Computed values

We ran r2SCAN on ScTaSi2O8 [I-4m2, #119] (for T = 600 K) and found that its κL along a in a single 100 nm grain is 5.3 W m⁻¹ K⁻¹, its lattice thermal conductivity κL of an individual 100 nm crystallite along the b axis is 5.3 W m⁻¹ K⁻¹ and its lattice thermal conductivity κL of an individual 100 nm crystallite along the c axis is 6.3 W m⁻¹ K⁻¹.